When ordered RhAl<sub>0.625</sub>Ga<sub>0.375</sub> (R3, rhombohedral) is calculated with DFT-r2SCAN, the calculated density is 8.761 g/cm³, the mean nearest-neighbour distance is 2.509 Å, the unit-cell parameter a is 6.794 Å and the c-axis length is 16.61 Å.
We ran DFT-r2SCAN on In<sub>2</sub>AgSn<sub>2</sub>Co<sub>3</sub> (R3m, rhombohedral) and found that its calculated density is 8.938 g/cm³, its mean nearest-neighbour distance is 2.699 Å, its unit-cell parameter a is 4.346 Å, its c-axis length is 25.62 Å and its avg. NN distance at the Sn site (14 neighbors) is 3.047 Å.
When Sn<sub>3</sub>AlNb<sub>2</sub> (Fdd2, orthorhombic) is calculated with DFT-r2SCAN, the calculated density is 7.170 g/cm³, the mean nearest-neighbour distance is 2.846 Å, the unit-cell parameter a is 5.670 Å, the lattice parameter b is 18.96 Å, the c-axis length is 9.805 Å and the avg. NN distance at the Al site (15 neighbors) is 3.355 Å.
We ran DFT-HSE06 on B3 BeS (-2% equibiaxial strain in (001)) and found that its calculated density is 2.451 g/cm³, its mean nearest-neighbour distance is 2.083 Å, its minimum first-shell coordination distance d<sub>min</sub> of S is 2.083 Å, its distance from S to its farthest first-shell neighbor is 2.083 Å and its ε<sub>⊥</sub> (normal to the (001) plane) is 1.512 %. When unstrained BeS (ZnS type, F-43m) is measured, the density is 2.36 g/cm³.
When Al<sub>6</sub>PtNi<sub>3</sub>Ru<sub>2</sub> (P4/mmm, tetragonal) is calculated with DFT-r2SCAN, the calculated density is 7.974 g/cm³, the mean nearest-neighbour distance is 2.527 Å, the unit-cell parameter a is 3.005 Å, the c-axis length is 16.95 Å and the avg. NN distance at the Ni site (8 neighbors) is 2.535 Å.
When Tl<sub>2</sub>TeCl<sub>4</sub>I<sub>2</sub> (I4/m, tetragonal) is calculated with DFT-PBEsol, the calculated density is 5.411 g/cm³, the mean nearest-neighbour distance is 2.800 Å, the unit-cell parameter a is 7.202 Å, the c-axis length is 11.03 Å and the avg. NN distance at the Tl site (12 neighbors) is 3.729 Å.
When hcp In is calculated with DFT-r2SCAN, the calculated density is 7.184 g/cm³, the mean nearest-neighbour distance is 3.319 Å, the unit-cell parameter a is 3.378 Å, the c-axis length is 5.371 Å and the minimum In–neighbor distance d<sub>min</sub> is 3.319 Å. Experimentally, In (A6, I4/mmm) has a density of 7.31 g/cm³ (298 K).
We ran DFT-r2SCAN on Pt<sub>4</sub>Pd<sub>5</sub> (C2/m, monoclinic) and found that its calculated density is 16.05 g/cm³, its mean nearest-neighbour distance is 2.758 Å, its unit-cell parameter a is 8.724 Å, its lattice parameter b is 3.920 Å, its c-axis length is 8.345 Å and its β (conventional cell) is 107.8 deg.
We ran DFT-r2SCAN on Al<sub>6</sub>Ag<sub>6</sub>Ti (Immm, orthorhombic) and found that its calculated density is 6.403 g/cm³, its mean nearest-neighbour distance is 2.704 Å, its unit-cell parameter a is 5.451 Å, its lattice parameter b is 8.798 Å, its c-axis length is 9.268 Å and its avg. NN distance at the Ag site (10 neighbors) is 2.726 Å.
We ran DFT-r2SCAN on In<sub>4</sub>Au<sub>3</sub>Ni<sub>5</sub> (P3m1, trigonal) and found that its calculated density is 11.86 g/cm³, its mean nearest-neighbour distance is 2.624 Å, its unit-cell parameter a is 4.387 Å, its c-axis length is 11.29 Å and its avg. NN distance at the Au site (14 neighbors) is 2.968 Å.
We ran DFT-r2SCAN on GaAlZnNiSc<sub>4</sub> (R3m, rhombohedral) and found that its calculated density is 4.579 g/cm³, its mean nearest-neighbour distance is 2.760 Å, its unit-cell parameter a is 4.673 Å, its c-axis length is 23.05 Å and its avg. NN distance at the Ni site (8 neighbors) is 2.844 Å.
When V<sub>3</sub>SnS<sub>5</sub>Te<sub>3</sub> (P3m1, trigonal) is calculated with r2SCAN+D3(BJ), the calculated density is 5.234 g/cm³, the mean nearest-neighbour distance is 2.536 Å, the unit-cell parameter a is 3.383 Å, the c-axis length is 26.08 Å and the avg. NN distance at the Sn site (3 neighbors) is 2.525 Å.
When Ga<sub>3</sub>CdCa (I-4m2, tetragonal) is calculated with DFT-r2SCAN, the calculated density is 5.746 g/cm³, the mean nearest-neighbour distance is 2.705 Å, the unit-cell parameter a is 4.319 Å, the c-axis length is 11.21 Å and the avg. NN distance at the Cd site (4 neighbors) is 2.676 Å.
We ran DFT-r2SCAN on PbGa<sub>8</sub> (I4/mmm, tetragonal) and found that its calculated density is 7.128 g/cm³, its mean nearest-neighbour distance is 2.834 Å and its avg. NN distance at the Ga site (12 neighbors) is 3.028 Å.
We ran DFT-PBEsol on Pd<sub>5</sub>Pt (P-62m, hexagonal) and found that its calculated density is 13.73 g/cm³, its mean nearest-neighbour distance is 2.712 Å, its unit-cell parameter a is 4.712 Å, its c-axis length is 4.574 Å and its avg. NN distance at the Pd site (12 neighbors) is 2.748 Å.
When SnCuNi<sub>2</sub> (Fm-3m, cubic) (+1.5% [001] uniaxial strain) is calculated with DFT-r2SCAN, the calculated density is 9.583 g/cm³, the mean nearest-neighbour distance is 2.565 Å, the minimum first-shell coordination distance d<sub>min</sub> of Cu is 2.565 Å, the distance from Cu to its farthest first-shell neighbor is 2.565 Å and the average lateral strain is -0.741 %.